Calculated properties

According to MACE-MPA-0 (machine-learned potential), monoclinic InGaAl2O6 (space group Cm) (+1.5% biaxial strain in the (010) plane) has a mean atomic volume of 11 Å³ per atom.
According to HSE, trigonal GaIn3N4 (space group P3m1) has a computed lowest direct bandgap of 0.873 eV.
At the r²SCAN level, rhombohedral Ti4CrN5 (space group R-3m) shows a net spin moment of 0.2 Bohr magnetons per atom.
At the LDA level, ScSn2BiO6 (space group P4/mmm) (on the lattice of ScPb2BiO6) shows a computed energy band gap of 0.0 eV.
At the PBE+D3(BJ) level, hexagonal AlBP2 (space group P-6m2) shows a computed energy band gap of 0.0 eV.
At the MACE-MPA-0 (machine-learned potential) level, tetragonal La2ScLuO6 (space group P4/mmm) shows a mean atomic volume of 14 Å³ per atom.
According to GGA-PBE, tetragonal EuRh2As2 (space group I4/mmm) (on the lattice of EuFe2As2) has a computed energy band gap of 0.0 eV.
At the LDA level, monoclinic W3MoS5Se3 (space group Pm) (at 4 GPa) shows a hole effective mass (harmonic mean over directions) of 0.684 m0.